Computed values

## RuSi [Pm-3m, cubic], oxygen trapped by the ruthenium vacancy, 2 Si and 1 Ru around the oxygen atom
DFT (r2SCAN) results
remark: not checked against measurements
Eb of interstitial O to the vacancy (no ZPE, Eb > 0 for attraction): 2.47 eV
vacancy trapping energy of interstitial oxygen with zero-point correction (positive when trapping is favorable): 2.46 eV

## Pd2Si [P-62m], O trapped at a vacancy of Pd, the lowest of the inequivalent Pd sites, O next to 2 Si
r2SCAN+rVV10 on rescaled r2SCAN geometries results
remark: not checked against measurements; the whole cell distorts, so it may depend much on the cell's size
Eb of interstitial O to the vacancy (no ZPE, Eb > 0 for attraction): 1.20 eV
vacancy trap binding energy for the oxygen interstitial (attraction positive, r2SCAN ZPVE included): 1.19 eV

## Pd [Fm-3m, cubic], vacancy-trapped oxygen, nearest neighbors of O: 3 Pd
r2SCAN+rVV10 on rescaled r2SCAN geometries results
remark: not checked against measurements; run without spin, though r2SCAN would give the crystal moments
Eb of interstitial O to the vacancy (no ZPE, Eb > 0 for attraction): 0.85 eV
vacancy trap binding energy for the oxygen interstitial (attraction positive, r2SCAN ZPVE included): 0.87 eV

## TiSi2 [Cmcm, orthorhombic], oxygen trapped by the titanium vacancy, nearest neighbors of O: 3 Si
r2SCAN+rVV10 on rescaled r2SCAN geometries results
remark: not checked against measurements
Eb of interstitial O to the vacancy (no ZPE, Eb > 0 for attraction): 1.05 eV
vacancy trap binding energy for the oxygen interstitial (attraction positive, r2SCAN ZPVE included): 1.06 eV

## TiB2 [P6/mmm, hexagonal], oxygen trapped by the titanium vacancy, nearest neighbors of O: 2 B
RPBE on rescaled r2SCAN geometries results
remark: not checked against measurements
Eb of interstitial O to the vacancy (no ZPE, Eb > 0 for attraction): 2.03 eV
vacancy trap binding energy for the oxygen interstitial (attraction positive, r2SCAN ZPVE included): 2.07 eV

## Ti2AlC [P63/mmc, hexagonal], oxygen trapped by the aluminum vacancy, nearest neighbors of O: 3 Ti
RPBE on rescaled r2SCAN geometries results
remark: not checked against measurements
Eb of interstitial O to the vacancy (no ZPE, Eb > 0 for attraction): 0.58 eV
vacancy trap binding energy for the oxygen interstitial (attraction positive, r2SCAN ZPVE included): 0.58 eV

## RuAl [Pm-3m, cubic], oxygen trapped by the aluminum vacancy, O coordinated by 2 Al and 2 Ru, one Ru displaced from its lattice site onto the Al sublattice
DFT (r2SCAN) results
remark: not checked against measurements; the lone vacancy reconstructs, with one Ru atom moved from its own site to a site of Al
Eb of interstitial O to the vacancy (no ZPE, Eb > 0 for attraction): 0.82 eV
vacancy trapping energy of interstitial oxygen with zero-point correction (positive when trapping is favorable): 0.84 eV

## Mo3Si [Pm-3n], O trapped at a vacancy of Mo, O next to 1 Si and 2 Mo
RPBE on rescaled r2SCAN geometries results
remark: not checked against measurements
Eb of interstitial O to the vacancy (no ZPE, Eb > 0 for attraction): 2.02 eV
vacancy trap binding energy for the oxygen interstitial (attraction positive, r2SCAN ZPVE included): 2.05 eV

## CoAl [Pm-3m, cubic], oxygen trapped by the aluminum vacancy, O coordinated by 1 Co and 4 Al, one Co atom displaced from its own site onto the Al sublattice
DFT (r2SCAN) results
remark: not checked against measurements; run without spin, though r2SCAN would give the crystal moments; run without spin, though it lies lower with spin
Eb of interstitial O to the vacancy (no ZPE, Eb > 0 for attraction): 1.91 eV
vacancy trapping energy of interstitial oxygen with zero-point correction (positive when trapping is favorable): 1.90 eV

## Al3Sc [Pm-3m, cubic], oxygen trapped by the aluminum vacancy, 3 Al and 2 Sc around the oxygen atom
PBEsol on rescaled r2SCAN geometries results
remark: not checked against measurements
Eb of interstitial O to the vacancy (no ZPE, Eb > 0 for attraction): 0.47 eV
vacancy trap binding energy for the oxygen interstitial (attraction positive, r2SCAN ZPVE included): 0.49 eV

## Ta [Im-3m, cubic], vacancy-trapped oxygen, nearest neighbors of O: 5 Ta
r2SCAN+rVV10 on rescaled r2SCAN geometries results
remark: not checked against measurements
Eb of interstitial O to the vacancy (no ZPE, Eb > 0 for attraction): 0.89 eV
vacancy trap binding energy for the oxygen interstitial (attraction positive, r2SCAN ZPVE included): 0.90 eV

## Co [P63/mmc, hexagonal], vacancy-trapped oxygen, FM order, CN(O–Co) = 5
r2SCAN on rescaled RPBE geometries results
remark: not checked against measurements; this functional tends to overestimate metals' moments
Eb of interstitial O to the vacancy (no ZPE, Eb > 0 for attraction): 1.10 eV
E_bind of the O interstitial to the vacancy (positive if bound, ZPVE calculated with RPBE): 1.11 eV

## TiAlN2 [I41/amd, tetragonal], oxygen trapped by the nitrogen vacancy, 3 Al and 3 Ti around the oxygen atom
PBEsol on rescaled r2SCAN geometries results
remark: not checked against measurements
Eb of interstitial O to the vacancy (no ZPE, Eb > 0 for attraction): 6.04 eV
vacancy trap binding energy for the oxygen interstitial (attraction positive, r2SCAN ZPVE included): 6.06 eV

## TiAl [P4/mmm], O trapped at a vacancy of Al, O next to 1 Al and 4 Ti, one Ti atom moved from its own site to a site of Al
RPBE on rescaled r2SCAN geometries results
remark: not checked against measurements; run without spin, though r2SCAN would give the crystal moments
Eb of interstitial O to the vacancy (no ZPE, Eb > 0 for attraction): 1.39 eV
vacancy trap binding energy for the oxygen interstitial (attraction positive, r2SCAN ZPVE included): 1.40 eV

## Ru2Al3 [I4/mmm, tetragonal], oxygen trapped by the aluminum vacancy, the lowest of the inequivalent Al sites, O next to 4 Al and 1 Ru, one Ru atom moved from its own site to a site of Al
RPBE on rescaled r2SCAN geometries results
remark: not checked against measurements
Eb of interstitial O to the vacancy (no ZPE, Eb > 0 for attraction): 1.08 eV
vacancy trap binding energy for the oxygen interstitial (attraction positive, r2SCAN ZPVE included): 1.10 eV